Formula, Method, Remark, Result
amorphous Ge50Sb11Se39 (at.%), r2SCAN with HSE06's shift, a learned potential made the glass, n at 1550 nm 4.162
amorphous In2O3-SnO2 (molar ratio 34.2:65.8), r2SCAN with HSE06's shift, a learned potential made the glass, n at 633 nm 2.138
"amorphous Nb2O5–TiO2 (33.3 mol% Nb2O5, 66.7 mol% TiO2)", r2SCAN+rVV10, a learned potential made the glass, mass density ρm 4.281 g/cc; Young's modulus E 96.2 GPa; mean number of nearest neighbours around a cation 5.60; mean bond distance 1.950 angstrom; energy of formation -3.05 eV per atom
amorphous As39S61 (at.%), r2SCAN with HSE06's shift, "a learned potential made the glass; this method failed a lab check: Tauc gap, between like materials", computed Tauc gap 2.21 eV